Computed values

r2SCAN meta-GGA run on low-density a-InGaZnO4 model with ρ = 5.53 g·cm⁻³, O atom (bonded to 2 In and 2 Ga; 3.20 Å from the defect) at an O vacancy holding two H (charge +2; as one H on metal and a hydroxyl; the missing O was bonded to 2 In and 1 Zn; nearest metals In at 2.1 Å, In at 2.1 Å, Zn at 2.6 Å, Zn at 3.6 Å and Zn at 3.6 Å) (remark: such values missed their lab check; a learned potential made the glass) finished: C_Q(¹⁷O) = 1.54 MHz, quadrupolar asymmetry parameter ηQ = 0.48
HSE06-D3(BJ)//r2SCAN+rVV10 run on clean α-Al2O3(0001), etch step CH3F(g) → CH3 (on 1 O) + F (on 1 Al) (CH3F breaking its C-F bond), periodic surface cell, 1.37 nm² in area (remark: not checked against measurements) finished: adsorption energy E_ads prior to reaction, with negative values for exothermic adsorption = -0.99 eV, ΔE_rxn (separated reactants → product) = -1.88 eV
ωB97M-V//ωB97X-D3(BJ) run on gas-phase dissociative ionization e⁻ + Ir(MeCp)(C2H4) → Ir(MeCp) + C2H4⁺ + 2 e⁻ (remark: not checked against measurements) finished: thermodynamic energy threshold E_thr at 0 K = 13.20 eV
r2SCAN on r2SCAN+rVV10 geometries run on Ru(0001) with 1 ML of H in fcc sites, C atom (bonded to H, C and N; one of 2 alike) of intact adsorbed 1,3-dimethylimidazol-2-ylidene, adsorbed at a surface density of 0.99 × 10¹⁴ per cm² (remark: at best metastable, as a reacted form is lower; the hole is probably overscreened in this small cell; a charge-transfer final state, so the main line may lie higher) finished: final-state Bader charge of C, including the core-hole charge = -0.84 e, Bader electrons gained by the adsorbate upon core-hole creation (overestimates the charge transfer) = 0.70
RPBE run on threefold-coordinated Si atom with one dangling bond and three O neighbours, near the interface between SiO2 and Si0.75Ge0.25(110) strained to the Si lattice, 4.3 Å into the amorphous SiO2 from interface 2, total charge 0, reaction: Si• + H2 → Si-H + H (remark: one path at one site in one model; no saddle lies above both ends; the same calculation in HSE06 missed its lab check) finished: apparent activation energy relative to the separated neutral dangling bond and gas-phase H2 = 0.93 eV
r2SCAN ΔSCF run on baddeleyite-type HfO2, Se substituting for O (Se_O), charge 0, on the O site with 3 Hf at 2.04 to 2.14 Å, atom: O with 3 Hf at 2.03 to 2.29 Å, 2.8 Å from the defect (remark: such values missed their lab check) finished: O 1s core-level shift relative to the same site in the perfect crystal = -0.40 eV, O 1s XPS chemical shift vs. the mean of all oxygen sites in the defect-free crystal = -0.64 eV, initial-state contribution to the O 1s core-level shift relative to the same site in the perfect crystal = -0.24 eV, final-state term of the O 1s CLS (referenced to the equivalent site in the defect-free bulk) = -0.16 eV
PBE0-D3(BJ)//ωB97X-D3(BJ) run on formation of SiH2N(CH3)2 and OH from SiH3N(CH3)2 and a free O atom via gas-phase abstraction finished: reaction enthalpy ΔHr (298 K) = -70.6 kJ mol⁻¹
PBE0-D3(BJ)//ωB97X-D3(BJ) run on gas-phase ion-pair formation e⁻ + AlHEt → AlH⁻ + C2H5⁺ + e⁻ (remark: not checked against measurements) finished: thermodynamic energy threshold E_thr at 0 K = 9.64 eV
DFT (PBEsol) run on calcium fluoride CaF2 (space group Fm-3m), migration of the Cu_Ca–V_Ca pair, path: the lowest for long-range travel, charge -2 (remark: not checked against measurements) finished: migration energy = 1.70 eV
ωB97M-V/C-PCM//B3LYP-D4 run on aqueous cleavage of the Si-N bond of Si(OH)2-NH in the ring Si(OH)2NH(SiH2NH)3 (a cluster model of silicon nitride) by F⁻, 3 additional explicit water molecules, 1 M etchant, associative mechanism (remark: this method missed its lab check; the change with temperature is unreliable; ωB97M-V's Si-N barriers are far below those from measured etch rates) finished: log10 k (Eyring, per bond, k in s⁻¹, 80 °C, 1 M etchant) = 0.4
rev-vdW-DF2//r2SCAN+rVV10 run on (2×1) Si(100) with Cl on every dimer atom, one each, etch step (*Si)2(*SiCl)SiCl + Cl(g) → (*Si)2SiCl2 + *SiCl• (Cl• breaking the Si-Si dimer bond), periodic surface cell, 1.18 nm² in area (remark: not checked against measurements; without the halogen atom's spin-orbit coupling) finished: adsorption energy E_ads prior to reaction, with negative values for exothermic adsorption = -0.41 eV, ΔE_rxn (separated reactants → product) = -1.57 eV
rev-vdW-DF2//r2SCAN+rVV10 run on Si0.5Ge0.5(100)-(2×1), with one H on each dimer atom, after replacing 4.9 H per nm² by Cl, reaction H(surface) + 1/2 Cl2(g) → Cl(surface) + 1/2 H2(g), periodic surface cell, 1.23 nm² in area (remark: r2SCAN+rVV10 missed its lab check on metals; one random arrangement of the alloy) finished: average reaction energy from zero to this coverage = -1.64 eV
rev-vdW-DF2//r2SCAN+rVV10 run on methylated amorphous SiO2 with 2.8 Si-CH3/nm² and 1.4 OH/nm² (model of SiOCH), reaction CF3COOH → O2CCF3* + H* (opening one of the surface's Si-O bonds), 1.45 nm² of surface per supercell (remark: r2SCAN+rVV10 missed its lab check on barriers; one patch of a glass that a learned potential made; the slab may have a lower form) finished: activation barrier relative to the adsorbed state = 1.54 eV, transition-state energy referenced to the reactants at infinite separation = 0.78 eV
r2SCAN+rVV10 run on clean Cu(111), inhibitor layer of benzenethiol (bound by PhSH → C6H5S* + ½ H2), 1.48 nm² of surface per supercell (remark: this method missed its lab check on layers' densities and losses; the full layer is bonded otherwise than a lone molecule) finished: maximum coverage before sites run out or added molecules gain over 1.2 eV less than the first = 5.4 molecules per nm²
r2SCAN meta-GGA run on amorphous indium gallium zinc oxide with an atomic ratio of In:Ga:Zn = 1:1:2, O atom (neighbours Ga at 1.81 Å (which has 4 O), Ga at 1.86 Å (3 O), In at 2.25 Å (6 O); 2.69 Å from the defect) at an O vacancy (charge +1; the missing O was bonded to 1 In, 1 Ga and 2 Zn; nearest metals Ga at 1.7 Å, Zn at 2.2 Å, In at 2.4 Å, Zn at 2.9 Å and Ga at 3.2 Å) (remark: a learned potential made the glass; this form is never the stable one in HSE06) finished: l = 0 component of the spin population in the atom's PAW augmentation sphere = 0.005 electrons, p-electron spin moment of the atom within its PAW sphere = 0.061 electrons
ωB97M-V//ωB97X-D3(BJ) run on gaseous CClBrI2, name: bromochlorodiiodomethane finished: weight of I-centered 5p orbitals in the vertical-ionization hole orbital = 96 %, RMS radius of the orbital vacated by vertical ionization = 2.3 Å